Computed values

rMS-RPBEl gives Al_Sn (site 1 of 2) in MgPbSnS₃ (P3m1) (1/8 substitution) (remark: doubtful: it includes the strain energy of another functional's geometry) a substitution energy of -0.5 eV.
optPBE-vdW gives Ta_Sc in ScCu₅ (F-43m) (1/4 substitution) a substitution energy of 1.7 eV.
WC predicts that Sn_Cr (next to 2 Cr and 6 V) in V₃Cr₃Mn₂ (Pmmm) (1/12 substitution) (remark: doubtful: it includes the strain energy of another functional's geometry) has a substitution energy of 1.7 eV.
LDA gives Rh_Ta (site 1 of 2) in 6R-tantalum diselenide (1/8 substitution) (remark: doubtful: it includes the strain energy of another functional's geometry) a substitution energy of 1.1 eV.
r²SCAN predicts that Re substituting for Mn in MnAg3Se4 (I-42m) (1 in 4) has a substitution energy of 0.5 eV.
PBEsol predicts that Tl_In in InSnBi (F-43m) (1/8 substitution) has a substitution energy of -0.1 eV.
r²SCAN gives Ta_Ti in MgTiIrGa (F-43m) (1/16 substitution) a substitution energy of 1.7 eV.
r²SCAN gives Cd_Nb in Nb₃Ir (Pm-3n) (1/24 substitution) (remark: doubtful) a substitution energy of 1.5 eV.